Within r2SCAN, a (1 0 -1) slab of Mn3Au11 (C2/m) is found to have a specific surface energy of 1.20 J m⁻².
A (0001) slab of HfTaAlC (P6_3mc) was studied in r2SCAN, where its specific surface energy equals 2.31 J m⁻².
Within r2SCAN+rVV10, a (0 1 0) slab of Ge2AsTe6 (C2/c) is found to have a specific surface energy of 0.34 J m⁻².
Within r2SCAN, a (21-31) slab of Er2Fe3Al (R-3m) is found to have a specific surface energy of 1.66 J m⁻².
The (210) surface of La3GaO (Pm-3m) was studied in r2SCAN+rVV10, where its specific surface energy equals 1.21 J m⁻².
Within r2SCAN+rVV10, a (20-23) slab of NaZn4Sb3 (P6_3/mmc) (remark: perhaps lowered by a distortion) is found to have a specific surface energy of 0.49 J m⁻².
The (10-11) surface of SrFeIrO6 (P312) was studied in r2SCAN, where its specific surface energy equals 0.76 J m⁻².
Within r2SCAN, the (100) surface of Gd3Ga5O12 (Ia-3d) (remark: may be polar) is found to have a specific surface energy of 1.91 J m⁻².